First-principles data

formula; space group; case; method; remark; EFS(H2 dissociation, adjacent fragments, r²SCAN) [eV]
Ag2ZnSiTe4; I-4; (110) surface; DFT-r2SCAN; on (110), next to Ag, Te and Zn; 0.11
ordered Ga0.25Al0.75P; P-43m; (100) surface plane; DFT-r2SCAN; on (100), next to Al and P; -0.81
CaGd2Ni2Sn7; Cmmm; (151) surface; DFT-r2SCAN; on (151), next to Gd and Ni; -0.06
Ti3Cr2Ge3; P63/mcm; (0001) surface plane; DFT-r2SCAN; on (0001), next to Cr and Ti; -1.59
Y2N; R-3m; (0001) surface plane; DFT-r2SCAN; on (0001), next to Y; -2.31
Ag2CdSnSe3S; Cm; (010) surface plane; DFT-r2SCAN; on (010), next to Ag, Cd and Se; 0.09
Ni4AuAl3; P4/mmm; (112) surface plane; DFT-r2SCAN; on (112), next to Al and Ni; -1.13
TbCuGe; P63mc; (10-12) surface; DFT-r2SCAN; on the first side of (10−12), next to Cu and Tb; -1.27
Fe3GaSi2; P6/mmm; (10-10) surface plane; DFT-r2SCAN; on the FeGa side of (10−10), next to Fe and Ga; -0.57
Pt3SnBi5; P2/m; (013) surface plane; DFT-r2SCAN; on (013), next to Pt and Sn; 0.06
PrAg8Al4; I4/mmm; (101) surface plane; DFT-r2SCAN; on the PrAg2Al2 side of (101), next to Al and Pr; -0.90
Zr2CoAs; P21/m; (10-1) surface; DFT-r2SCAN; on (10−1), nearest to Co and Zr; -1.03
D022 hafnium trialuminide; -; (112) surface plane; DFT-r2SCAN; on (112), next to Al and Hf; -1.17
V5GeSi2; Fmmm; (111) surface plane; DFT-r2SCAN; on (111), next to V; -0.99
α-zirconium monosilicide; Pnma; (210) surface plane; DFT-r2SCAN; on (210), next to Si and Zr; -0.23
Mo3Mn3C; Fd-3m; (111) surface; DFT-r2SCAN; on the Mo side of (111), next to Mn and Mo; -1.32